Calculated properties

RbLi3(NO3)4 (R32, #155)
functional: DFT-r2SCAN
m_n* parallel to the (001) plane: 3.0 m₀
conduction-band effective mass along c: 4.8 m₀

La6RhCl11 (C2/m)
functional: r2SCAN + spin-orbit coupling
valence-band spin-splitting energy: 0.00 meV
VB spin-splitting coefficient α: 0.00 eV Å
energy separation of the spin-split conduction bands: 0.00 meV
spin-splitting coefficient α for conduction electrons: 0.00 eV Å

CoNi2 (P21/m)
functional: DFT-r2SCAN
ρλ figure of merit along the worst transport axis: 7.95 ×10⁻¹⁶ Ω m²
transport spin polarisation: 52 %

NaAgFeCl4 (I2_12_12_1, #24)
functional: r2SCAN+U shifted to the HSE06 gap
long-wavelength refractive index: 1.78
optical dielectric constant: 3.17
n at 589 nm: 1.82
double refraction at long wavelengths: 0.022
optical anisotropy Δn (589 nm): 0.029
Abbe no.: 28

Rb2AlPu3O12 (R-3m)
functional: DFT-HSE06
computed direct band gap: 2.39 eV

La2Ag2O2SeS (P4mm, #99)
functional: DFT-r2SCAN
formation energy: -2.22 eV atom⁻¹

C14H34N12O12S4 (P-1, #2)
functional: r2SCAN+rVV10
hole effective mass at 6° from [10−1]: 8.2 m₀
hole effective mass m_h* at 11° from the b* axis: 21 m₀
hole effective mass at 22° from [101]: 34 m₀

Ag6MoF12 (R-3, #148)
functional: DFT-r2SCAN
computed band gap of the insulating spin channel: 1.11 eV

SiP (R-3m, #166)
functional: r2SCAN+rVV10
shortest Si–P bond length: 2.26 Å

Cs2LiBiBr6 (Fm-3m, #225)
functional: r2SCAN shifted to the HSE06 gap + spin-orbit coupling
long-wavelength refractive index: 2.03
optical dielectric constant: 4.11
n at 589 nm: 2.16
Abbe no.: 8.7
photon energy hν at the 1 per micron onset of direct absorption: 3.13 eV
computed absorption onset energy minus bandgap: 0.39 eV

Ca3Ga2N4 (C2/m, #12)
functional: r2SCAN shifted to the HSE06 gap
589 nm refractive index for polarization 16° off the c-axis: 2.32
refractive index at 589 nm for light polarized along b: 2.47
index of refraction at 589 nm along a principal axis tilted 57° from a: 2.61

Y20Ge12C (P2/m, #10)
functional: DFT-r2SCAN
Y 4d partial density of states at the Fermi level per eV per Y atom: 0.69
Ge 4s partial density of states at the Fermi level per eV per Ge atom: 0.007
Ge 4p partial density of states at the Fermi level per eV per Ge atom: 0.093
C 2p partial density of states at the Fermi level per eV per C atom: 0.15

La2Ni2Ge (C2/c, #15)
functional: DFT-r2SCAN
single-crystal elastic constant C46: 1.6 GPa

TlAg4F7 (P-1)
functional: DFT-r2SCAN
Tl 6s orbital occupancy per atom: 0.6
VBM-referenced center of mass of the occupied Tl 6s partial DOS: -6.88 eV
Tl 6p orbital occupancy per atom: 0.5
VBM-referenced center of mass of the occupied Tl 6p partial DOS: -4.75 eV
Ag 4d orbital occupancy per atom: 9.9
VBM-referenced center of mass of the occupied Ag 4d partial DOS: -1.49 eV

VCrRu (P3m1)
functional: DFT-r2SCAN
shortest Cr–Ru bond length: 2.54 Å
shortest V–Ru bond length: 2.54 Å
shortest V–Cr bond length: 2.56 Å

SrAgAu2Al (I-4m2, #119)
functional: DFT-r2SCAN
formation energy: -0.51 eV atom⁻¹